Computed values

Crystal & System & Method & Remark & Vacuum level with the adsorbate relative to that of the adsorbate-free surface [eV] \\
\hline
CH$_3$-terminated α-cristobalite SiO$_2$(101) (4.9 Si-CH$_3$/nm²) & intact adsorbed AlCl3, coverage 0.61 per nm² & r²SCAN on r²SCAN+rVV10 geometries & - & 0.84 \\
amorphous Al$_2$O$_3$ surface at a coverage of 7.2 OH per nm² & intact adsorbed SiH2, coverage 0.90 per nm² & r²SCAN on r²SCAN+rVV10 geometries & one small patch, and a learned potential made the glass; the surface is metastable, as it has a lower form; at best metastable, as a reacted form is lower; a bond of the surface opens & -0.04 \\